Simulation summary

Q: What does DFT-HSE06 give for the complex formed by a Si-on-Zr substitution and a Ca-on-Zr substitution in baddeleyite (ZrO2) (charge -1, spin 1/2, about C1 symmetry, nucleus: Ca with 7 O at 2.19 to 2.61 Å, part of the defect, 4.69 Å from the atom with the most spin) (remark: this charge is never the stable one; the isotropic part lacks core polarization)?
A: The ⁴³Ca Fermi contact coupling is -1.15 MHz and the anisotropic ⁴³Ca hyperfine constant b (A∥ = a + 2b) is -0.57 MHz.